First-principles data

- tungsten gallium carbide W3GaC2 in P63/mmc, hexagonal, at 16 GPa: DFT (PBEsol) density of states within about 0.4 eV of the Fermi energy 0.574 states/eV per atom